Calculated properties

one-shot HSE06 on r²SCAN+rVV10 orbitals and geometries predicts that a free-standing (001) slab of polar orthorhombic (Pca21) Hf$_{0.5}$Zr$_{0.5}$O$_{2}$ with 6 cation layers (polar axis c, Hf and Zr in alternate planes, 1×2 cell, with 2 × (OH⁻ added on the positive face and H⁺ added on the negative face), doped with 1 Si for Hf per 53 Å² cell, dopants in the outermost cation layer at the polarization's positive face) (remark: the same calculation in r2SCAN+rVV10 missed its lab check; the doped film is only metastable with the dopants in the middle) has a segregation energy from the film's middle (negative if favorable) of -1.095 eV per Si.